Computed values

Q: What does r2SCAN+U give for Ca1 K4 Np3 O12 (Im-3m)?
A: The ⟨q_Bader⟩(K) is 0.86 e, the ⟨q_Bader⟩(Ca) is 1.63 e, the ⟨q_Bader⟩(Np) is 2.83 e and the ⟨q_Bader⟩(O) is -1.13 e.

Task: estimate the r²SCAN result for Ba3Mn3N5 (P-1).
Answer: C24 0.7 GPa, C25 -1.1 GPa, C26 7.4 GPa, C34 -1.5 GPa, C35 -6.5 GPa and C36 8.9 GPa

Task: estimate the r²SCAN result for TbRh4B4 (P42/nmc).
Answer: ε_2^inter(3 eV) 16 and ε_2^inter(5 eV) 9.0

Q: What does r²SCAN give for Ca1 Pd5 Sn3 (Cmcm)?
A: The Ca 3d partial density of states at the Fermi level per eV per Ca atom is 0.29, the Pd 4d partial density of states at the Fermi level per eV per Pd atom is 0.23, the Sn 5s partial density of states at the Fermi level per eV per Sn atom is 0.056 and the Sn 5p partial density of states at the Fermi level per eV per Sn atom is 0.54.

Task: estimate the r²SCAN result for K2LaNb5O15 (P4/mbm).
Answer: energy above the convex hull 0.0 meV per atom, E_coh 6.50 eV atom⁻¹ and mass density 4.90 g cm⁻³

Q: What does r2SCAN+U+rVV10 give for Cl2 F2 Mn1 Tl2 (I4/mmm)?
A: The basal-plane hole effective mass is 0.58 m₀ and the hole effective mass along the c axis is 4.6 m₀.

Q: What does r²SCAN give for Ti2WPd (P4/mmm) (remark: metallic, and in good metals electrons carry most of the heat)?
A: The electron thermal conductivity k_e at 300 K (WF law) is 41 W/(m K), the Pugh's ductility index (B/G) is 2.88, the speed of sound (longitudinal) is 5.12 km/s, the shear sound velocity is 2.50 km/s, the average sound velocity is 2.80 km/s, the T_D is 333 K and the minimum lattice thermal conductivity is 0.90 W/(m K).

Task: estimate the r²SCAN result for Ac2 N3 V1 (C2/c).
Answer: nearest-neighbour V–N distance 1.85 Å and nearest-neighbour Ac–N distance 2.68 Å